DFT results

Crystal & Theory & Remark & Reaction energy (each species adsorbed separately) [eV] \\
\hline
SiI$_2$OH* dissociation to SiI$_2$* and OH* on the silicon-terminated hexagonal MoSi$_2$(10-11) surface & optB88-vdW//rev-vdW-DF2 & not checked against measurements; the surface itself rearranges & -0.36 \\